DFT results

- non-crystalline InGaZnO4, Zn atom (bonded to 4 O; 3.65 Å from the defect) at an O vacancy (charge 0; the missing O was bonded to 1 Ga and 2 Zn; nearest metals Zn at 1.6 Å, Ga at 1.7 Å, Zn at 1.8 Å, Zn at 2.7 Å and Zn at 3.3 Å): HSE06 on r²SCAN geometries (remark: such values missed their lab check; a learned potential made the glass) C_Q (e²qQ/h) of ⁶⁷Zn -21.8 MHz